First-principles data

TaRu2Al (110) surface (space group P4/mmm, No. 123), film thickness 8.7 Å | r²SCAN | work function 4.71 eV
W2Mo, thin film exposing the (001) face, thickness ≈ 14 Å, Ru substituted for the outermost W | PBEsol | work function 4.48 eV
ZrTaS4, v_Zr⁰ in a sheet, 36 atoms per supercell | PBEsol | work function 5.51 eV
RhGe (001) surface (space group Pnma, No. 62), film thickness 6.5 Å | PBE | work function 4.49 eV
Pb2Si (010) surface (space group Imm2, No. 44), film thickness 20.8 Å | PBE (remark: doubtful: the cells may differ in a second way, such as a distortion that only some of them made, so their differences needn't come from the stated change) | work function 3.80 eV
TaTe4 (110) surface (space group P4/mcc, No. 124), film thickness 13.8 Å | PBEsol | work function 3.97 eV
W2MoTaN4 (11-20) surface (space group P3m1, No. 156), film thickness 4.3 Å | r²SCAN | work function 4.13 eV
MoSeTe (space group R3m), sheet, 4 layers | rVV10 (remark: doubtful) | work function 5.49 eV
HfZr2N3 (001) surface (space group Immm, No. 71), film thickness 14.4 Å | PBEsol | work function 2.91 eV
ZrTi2N3 (100) surface (space group C2/m, No. 12), film thickness 13.0 Å | r²SCAN | work function 2.31 eV
SrSi, thin film exposing the (100) face, thickness ≈ 9 Å, Sc substituted for the outermost Sr | PBE | work function 3.93 eV
D022 NbNi3 (100) surface, film thickness 5.4 Å | PBEsol | work function 4.56 eV
hexagonal VB2 (11-20) surface, film thickness 4.5 Å | LDA | work function 5.80 eV [observed: VB2 (P6/mmm): work function 3.88 eV (probably effective work function, type uncertain, thermionic emission)]
TiMoN (100) surface (space group I-4m2, No. 119), film thickness 8.5 Å | LDA | work function 4.08 eV
Ta2NbCN2 (010) surface (space group Amm2, No. 38), film thickness 4.6 Å | PBEsol | work function 4.25 eV
HfZrTiN3 (010) surface (space group Imm2, No. 44), film thickness 9.0 Å | PBE | work function 2.35 eV